First-principles data

Task: estimate the PBE result for a (10$\bar{1}$0) slab of Al$_6$C$_3$S$_2$Se [P31m] (15.5 Å thick) (remark: doubtful: it includes the strain energy of another functional's geometry).
Answer: γ$_{surf}$ 0.99 J/m^2

Task: estimate the PBE result for a (110) slab of FeRu [Pm$\bar{3}$m] (10.5 Å thick).
Answer: γ$_{surf}$ 2.32 J/m^2

Task: estimate the PBEsol result for a (001) slab of RhSn [P2$_1$3] (5.1 Å thick) (remark: doubtful: it includes the strain energy of another functional's geometry).
Answer: γ$_{surf}$ 1.19 J/m^2

Q: What does optB88-vdW give for a (100) slab of Cu$_3$Se$_2$ [P$\bar{4}$2$_1$m] (9.6 Å thick) (remark: doubtful: it includes the strain energy of another functional's geometry)?
A: The γ$_{surf}$ is 1.09 J/m^2.

Q: What does LDA give for a (110) slab of Ge$_2$MoSi$_2$Ti [F222] (4.2 Å thick) (remark: doubtful: it includes the strain energy of another functional's geometry)?
A: The γ$_{surf}$ is 1.54 J/m^2.

Task: estimate the PET-OMat-S (machine-learned potential) result for the (100) surface of CuSe2 [Pnnm] (12.7 Å film).
Answer: γ$_{surf}$ 0.39 J/m^2

Q: What does SevenNet-l3i5 (machine-learned potential) give for a (11$\bar{2}$0) slab of As$_2$CoNi [P$\bar{3}$m1] (3.6 Å thick)?
A: The γ$_{surf}$ is 0.67 J/m^2.

Task: estimate the PBE result for a (010) slab of Pb$_6$SSe$_5$ [C2/m] (19.7 Å thick).
Answer: γ$_{surf}$ 0.33 J/m^2